{"compound": "the reaction N2H4* → NH2NH* + H* on Mo(321) precovered with 1.2 PhEt per nm²", "system": "1.67 nm² cell, PhEt: ethylbenzene", "method": "optB88-vdW//rev-vdW-DF2", "remark": "not checked against measurements", "reaction energy (each species adsorbed separately) [eV]": -1.20}
{"compound": "bare Ir(111) surface", "system": "O atom (in CO; bonded to C) of reacted Co(CO)3(NO) (split into C2CoNO3 (on Ir) and CO (on Ir)), θ = 0.98 nm⁻²", "method": "r²SCAN ΔSCF on r²SCAN+rVV10 geometries", "remark": "its lab check passed, but had no case like this; other products may be lower", "core-level O 1s binding energy (from the Fermi level, calibrated to one measured line) [eV]": 532.09}
{"compound": "a-In-Ti-O (In:Ti = 5:1) containing an H_i defect", "system": "E_F at CBM, ½H2 as reference state, 155-atom structure no. 2", "method": "r²SCAN", "remark": "a learned potential made the glass; the activation energy is too high, to judge by measurements on In-Ga-Zn oxides", "lowest formation energy plus long-range migration barrier (charge +1) [eV]": 0.14}
{"compound": "β-Si3N4 (0001) slab with 6.0 surface NH2 and 6.0 surface NH per square nanometer", "system": "etch step (*N)2(*NH)Si(NH2) + HF(g) + H2O(g) → (*N)(*NH)SiF(NH2) + *NH + H2O(g) (HF breaking the Si-N back bond (to *N), with H2O as the proton's relay), in-plane supercell area: 1.50 nm2", "method": "ωB97M-V//r²SCAN+rVV10", "remark": "r2SCAN+rVV10 missed its lab check on barriers", "activation barrier (from the adsorbed state) [eV]": 2.33, "transition-state energy (relative to the separated reactants) [eV]": 1.02, "reverse barrier (from the adsorbed products) [eV]": 0.88}
{"compound": "clean Si0.5Ge0.5(100)-p(2×2) with asymmetric dimers after uptake of 13.1 O/nm²", "system": "removal of one surface atom as Ge(g), in-plane supercell area: 1.23 nm2", "method": "r²SCAN+rVV10", "remark": "not checked against measurements; a rebuilt layer, which a real surface needn't reach; an upper bound; one random arrangement of the alloy", "removal energy (at the easiest site found, with any ligands taken from the surface) [eV]": 4.27}
{"compound": "the reaction N2O* → N2* + O* on Ru(0001) precovered with 1.9 (Cp) per nm²", "system": "1.59 nm² cell", "method": "RPBE//rev-vdW-DF2", "activation barrier from the adsorbed reactant [eV]": 0.15, "reverse activation barrier from the separately adsorbed products [eV]": 2.87, "energy of the transition state relative to the gas-phase reactant [eV]": -0.18}
{"compound": "O-terminated TiN(111) (1 ML of O on the sites of the next N layer, with H on one third of the O atoms)", "system": "O atom (in a molecule with no bond to the surface; bonded to H and C; accepting an H bond from O, donating an H bond to O) of intact adsorbed MeOH, θ = 1.08 nm⁻²", "method": "r²SCAN on r²SCAN+rVV10 geometries", "remark": "an idealized termination; the hole is probably overscreened in this small cell", "Bader charge of O (with the core hole, counting its charge) [e]": -0.76, "adsorbate's gain of Bader electrons with the core hole (which overstates the charge transfer)": 0.31}
{"compound": "amorphous gallium zinc oxide with an atomic Ga:Zn ratio of 5:1", "system": "Ga atom (with a share of the trapped electrons; neighbours O at 1.88, 1.95 and 1.97 Å; nearest metal Ga at 2.41 Å; 2.88 Å from the defect) at interstitial H (charge -1; as a hydroxyl; nearest metals Ga at 2.5 Å, Zn at 2.5 Å, Ga at 2.6 Å, Ga at 2.7 Å and Ga at 2.9 Å)", "method": "LAK on r²SCAN geometries", "remark": "such values missed their lab check; a learned potential made the glass; metals trap two of the electrons", "quadrupole coupling C_Q of ⁷¹Ga [MHz]": -27.5, "field-gradient asymmetry η": 0.49}
{"compound": "aluminum nitride", "system": "Zn_Al–Zr_Al, charge -1, spin 1/2, about Cs symmetry, nucleus: Al with 4 N at 1.82 to 1.90 Å, 3.14 Å from the atom with the most spin, mean of 2 alike", "method": "DD-PBE0 on HSE06 geometries", "quadrupole coupling eQVzz/h of ²⁷Al [MHz]": 3.69, "net spin on the atom (in its Voronoi cell) [electrons]": 0.007}
{"compound": "OH⁻-induced splitting of GeH2(SiH3)-SiH3 (SiGe model cluster) at its Ge–Si bond under aqueous conditions", "system": "reactants plus 6 explicit H2O, etchant conc. 1 M, direct non-adduct route", "method": "ωB97M-V/C-PCM//B3LYP-D4", "remark": "this method missed its lab check; ωB97M-V's barriers for Ge and SiGe are far above those from measured etch rates", "Gibbs energy barrier at 25 °C (largest rise from the reactants or any minimum reached first) [kJ/mol]": 121.3, "log10 of the Eyring rate per bond in s⁻¹ (25 °C, 1 mol/L of etchant)": -8.5}
{"compound": "SiO2/Si0.5Ge0.5(001) strained to Si", "system": "Si atom (bonded to 3 O at 1.64 to 1.65 Å and 1 Si at 2.63 Å; 1.3 Å from the defect's centre; 3.1 Å into the amorphous SiO2 from the interface) at an O vacancy (charge 0; 3.0 Å into the amorphous SiO2 from the interface) in a stack", "method": "r²SCAN ΔSCF on HSE06 geometries", "remark": "atoms' shifts narrowly missed their lab check; one small model of the interface; the alloy is an ordered stand-in; a final state kept from drawing electrons into an empty level; the frozen core made Si's shifts 12% too large in test molecules; includes this model's interface dipole", "core-level Si 2p binding-energy shift (relative to the mean line inside the Si0.5Ge0.5 without the defect) [eV]": 3.73}
{"compound": "pre-reaction complex of the gas-phase protolysis Ti(NH2)3I + NH3 → Ti(NH2)4 + HI", "system": "singlet spin state", "method": "ωB97M-V//ωB97X-D3(BJ)", "remark": "not checked against measurements", "enthalpy at 298 K relative to the separated reactants [kJ/mol]": -44.1}
{"compound": "diffusion of the interstitial O along the (011) twin boundary in C54 TiSi2", "system": "with a the shortest axis and c the longest", "method": "RPBE", "remark": "not checked against measurements", "segregation energy from the same defect in bulk TiSi2 (negative if bound) [eV]": -0.72}
{"compound": "HZO", "space_group": "Pc", "system": "Y_Zr–Y_Zr, polar orthorhombic phase, Hf and Zr in alternate (001) planes, charge -1, spin 1/2, about C1 symmetry, nucleus: O with 2 Hf at 2.05 to 2.25 Å and 1 Zr at 2.18 Å, 2.38 Å from the atom with the most spin", "method": "HSE06", "remark": "this charge is never the stable one", "isotropic ¹⁷O hyperfine coupling a [MHz]": -34.9, "axial ¹⁷O hyperfine coupling b (A∥ = a + 2b) [MHz]": -38.4, "quadrupole coupling eQVzz/h of ¹⁷O [MHz]": -3.69, "field-gradient asymmetry η": 0.53, "net spin on the atom (in its Voronoi cell) [electrons]": 0.232, "net s spin on the atom (in its PAW sphere) [electrons]": 0.006}
{"compound": "amorphous indium zinc oxide with an atomic In:Zn ratio of 2:1", "system": "O atom (bonded to 2 In and 2 Zn; 3.09 Å from the defect) at an O vacancy holding two H (charge 0; as two H on metals; the missing O was bonded to 1 In and 2 Zn; nearest metals Zn at 2.0 Å, In at 2.1 Å, Zn at 2.3 Å, In at 3.4 Å and In at 3.4 Å)", "method": "r²SCAN", "remark": "such values missed their lab check; a learned potential made the glass; the sign means little, as η is near 1", "quadrupole coupling C_Q of ¹⁷O [MHz]": 1.34, "field-gradient asymmetry η": 0.98}
{"compound": "rutile titanium dioxide", "system": "W_Ti center, spin magnetic moments of 1 and 2 μB in charge states +1 and 0, respectively", "method": "HISS", "remark": "depends on the cell's size; from an extrapolated curve; such barriers missed their lab check, and real ones can be far lower", "classical capture barrier from the configuration-coordinate curves (electron capture at charge +1) [eV]": 0.03, "Marcus capture barrier (electron capture at charge +1) [eV]": 0.02}
{"compound": "fragmentation of surface-bound CHCN into CH and CN adsorbates on NiSi(010) (Ni and Si in the terminating layer, unit cell edges b < a < c)", "method": "r²SCAN+rVV10//rev-vdW-DF2", "remark": "not checked against measurements", "reaction energy (each species adsorbed separately) [eV]": -0.22}
{"compound": "substitutional Se at the N dangling-bond site (two Si neighbours) close to the Si3N4/Al0.25Ga0.75N polar-face interfaces", "system": "interface 1, a-Si3N4 on the metal face of Al0.25Ga0.75N(0001), 3.3 Å into the Si3N4", "method": "TASK", "remark": "one site in one model; one charge is only metastable; the glass itself may hold the carrier; the carrier is trapped on other atoms nearby; the same calculation in HSE06 missed its lab check", "transition level above valence band of Al0.25Ga0.75N (+1/0) [eV]": 0.43}
{"compound": "a single Co adatom on bare RuAl(110)", "system": "unreacted with the surface", "method": "r²SCAN+rVV10", "remark": "this method missed its lab check; the program warned about an electronic state; the slab's magnetism may be an artefact", "binding energy against the free atom (positive if bound) [eV]": 4.00}
{"compound": "substitutional Li on the W site in amorphous W39Si23N38", "system": "averaged over sites", "method": "r²SCAN", "remark": "not checked against measurements; a learned potential made the glass", "substitution energy (against bulk Li and bulk W) [eV]": -0.65}
{"compound": "monoclinic zirconia", "system": "Cl_O–Ga_Zr, charge -1, spin 1/2, on the O site with 3 Zr at a mean 2.09 Å, about C1 symmetry, nucleus: Zr with 7 O at 2.03 to 2.32 Å, 3.97 Å from the atom with the most spin", "method": "r²SCAN on HSE06 geometries", "remark": "hardly checked against measurements for such a metal; this charge is never the stable one; much of the isotropic part may be the PAW potential's error; the isotropic part is numerically unsure by about 3 MHz; the orbital term is left out, and may be large; the isotropic part lacks core polarization; in a test radical the isotropic part was over 25% off the all-electron value", "isotropic ⁹¹Zr hyperfine coupling a [MHz]": 5.50}
{"compound": "GaAs", "space_group": "F-43m", "system": "As vacancy at the As core of the Lomer edge dislocation, Burgers vector 1/2⟨110⟩, line along ⟨110⟩, glide plane (001), core structure: 5/7 ring, one defect per 16.0 Å of line", "method": "r²SCAN", "remark": "this method missed its lab check in Si; the clean dislocation would itself be charged; includes the potential of a charged line, which depends on the cell; the crystal between the cell's cores is strongly sheared", "binding energy to the dislocation (positive if they attract, Fermi level 47% of the way up the gap, charge -1 at the core and +1 in the bulk) [eV]": 1.68}
{"compound": "amorphous Si2N2O with 1.7 × 10¹⁴ NH2/cm², 3.4 × 10¹⁴ OH/cm² and 3.4 × 10¹⁴ NH/cm²", "system": "etch step (*N)(*O)2Si(NH2) + HF(g) + HF(g) → (*O)2SiF(NH2) + *NH + HF(g) (HF breaking the Si-N back bond, with a second HF as the proton's relay), Si site, starting coordination 2 O (1.63, 1.64 Å) + 2 N (1.71, 1.72 Å), rupture of the 1.72 Å bond, lateral cell area 1.18 nm²", "method": "RPBE//r²SCAN+rVV10", "remark": "not checked against measurements; its edge-sharing tetrahedra may be unusually reactive; one patch of a glass that a learned potential made; one site of one small amorphous model; the surface is metastable, as it has a lower form", "reaction energy (from the separated reactants to the separated products) [eV]": -0.07, "reaction energy (from the separated reactants to the adsorbed products, before desorption) [eV]": -0.05, "desorption energy of the gaseous product [eV]": -0.02}
{"compound": "gallium phosphide", "system": "Ir_Ga center, ground-state configuration in each charge state", "method": "HSE06", "remark": "the spin is unsure; not checked against measurements", "transition level above the valence band top at a hydrostatic volume change of -1.5% (0/-1) [eV]": 1.137, "transition level above the valence band top at a hydrostatic volume change of +1.5% (0/-1) [eV]": 1.099, "transition level above the valence band top at -2% biaxial strain in the (001) plane in the most favourable orientation (0/-1) [eV]": 1.214, "transition level above the valence band top at +2% biaxial strain in the (001) plane in the most favourable orientation (0/-1) [eV]": 1.104, "transition level above the valence band top at -1% strain under uniaxial stress along [110] in the most favourable orientation (0/-1) [eV]": 1.094, "transition level above the valence band top at +1% strain under uniaxial stress along [110] in the most favourable orientation (0/-1) [eV]": 1.181}
{"compound": "monoclinic HfO2 (-111) slab, initially bare and then modified by exchanging O for 2 Cl (3.1 per nm²)", "system": "recoil ejection of Hf from the surface, outward normal kick of 22.56 eV, Hf site with 5 Hf-O and 1 Hf-Cl bonds to the surface, 2.63 Å down from the uppermost atom, 1.31 nm² surface cell at 0 K, one trajectory", "method": "r²SCAN molecular dynamics", "remark": "may be off, as the trajectory didn't conserve energy well", "gain in potential energy (at 109.86 fs) [eV]": 14.36, "gain in potential energy (at 137.34 fs) [eV]": 15.04, "gain in potential energy (at 183.61 fs) [eV]": 15.72, "gain in potential energy (at 259.21 fs) [eV]": 15.42, "gain in potential energy (at 321.28 fs) [eV]": 15.70, "gain in potential energy (at 391.73 fs) [eV]": 16.07}
{"compound": "amorphous InGaZnO4 with 6.9 OH groups/nm²", "system": "Hf atom (in Cl2HHfO; bonded to O and 2 Cl, and to 3 O of the surface) of the adsorbed product of the step O-HfCl3* + H2O → O-HfCl2(OH)* + HCl (earlier: HfCl4 binds at O-H and loses Cl as HCl), θ = 0.86 nm⁻²", "method": "PBEsol ΔSCF on r²SCAN+rVV10 geometries", "remark": "its lab check passed, but had no case like this; one small patch, and a learned potential made the glass; the surface is metastable, as it has a lower form; its calibration, in a metal, may not carry over; the product may have lower forms; less sure for a transition metal in a compound", "core-level Hf 4f7/2 binding energy (from the vacuum level of the adsorbate-free surface, calibrated to one measured line) [eV]": 20.71}
{"compound": "additional S atom in a-Ta36Si14N50", "system": "in one cell, at the highest saddle of the easiest endless path, with nearby atoms Si 2.03, Ta 2.34, Ta 2.61, Ta 2.63 Å away", "method": "r²SCAN", "remark": "a learned potential made the glass; no mode is imaginary here, as the unstable one also moves the host", "vibrational frequency of S in the fixed host (lowest of three modes) [cm⁻¹]": 250, "vibrational frequency of S in the fixed host (middle of three modes) [cm⁻¹]": 308, "vibrational frequency of S in the fixed host (highest of three modes) [cm⁻¹]": 527}
{"compound": "TiN(001)/a-HfO2/TiN(001) stack", "system": "added F atom (bonded to 1 Ti at 2.03 Å and 2 Hf at 2.10 to 2.24 Å; 1.7 Å into the amorphous HfO2 from the electrode's outer plane) at interstitial F (1.7 Å into the amorphous HfO2 from the electrode's outer plane) in a stack", "method": "LAK ΔSCF on r²SCAN geometries", "remark": "atoms' shifts narrowly missed their lab check; one small model of the interface; the stack has a lower, rebuilt form; includes a wider rearrangement of the stack; atoms move off their sites; the oxide's binding energies are probably too high", "core-level F 1s binding energy (from the Fermi level, calibrated to one measured line) [eV]": 686.57}
{"compound": "gas-phase ligand-exchange reaction Co(acac)2 + SiH2I2 → Co(acac)I + SiH2IOC(CH3)(CHC(CH3)(O))", "system": "acac: acetylacetonate", "method": "ωB97X-D3(BJ)", "transition-state entropy at 298 K and 1 bar (relative to the separated reactants, quartet path, step 2 of 2) [J/(mol K)]": -194.6, "zero-point contribution to the transition-state enthalpy (relative to the separated reactants, quartet path, step 2 of 2) [kJ/mol]": 5.8}
{"compound": "rhodium aluminide", "space_group": "Pm-3m", "system": "vanadium diffusion by exchange with a vacancy, Al sublattice, paired with V_Al, rich limits at the elemental references or the onset of spontaneous vacancy formation, other compounds not considered", "method": "optB86b-vdW on r²SCAN geometries", "remark": "the same calculation in r2SCAN missed its lab check; diffusion in real samples may be far faster", "activation energy of diffusion with equilibrium vacancies (Rh-rich) [eV]": 2.68, "activation energy of diffusion with equilibrium vacancies (Al-rich) [eV]": 4.41}
{"compound": "amorphous multicomponent oxide with In, Ga and Zn cations in a mole ratio of 2:1:1", "system": "In atom (bonded to 6 O; 2.29 Å from the defect) at an O vacancy (charge +2; the missing O was bonded to 1 In and 2 Ga; nearest metals Ga at 1.7 Å, Ga at 2.2 Å, In at 2.3 Å, Zn at 3.1 Å and In at 3.3 Å)", "method": "r²SCAN", "remark": "such values missed their lab check, which had only other elements; a learned potential made the glass; includes a lasting rearrangement of the glass", "quadrupole coupling C_Q of ¹¹⁵In [MHz]": 214, "field-gradient asymmetry η": 0.37}
{"compound": "zirconium disilicide", "space_group": "Cmcm", "system": "free-standing [001] nanowire (d = 1.32 nm), modeled as a periodic Zr10Si20 cell of 30 atoms", "method": "RPBE on rescaled r²SCAN geometries", "density of states at the Fermi level [states/(eV atom)]": 0.370}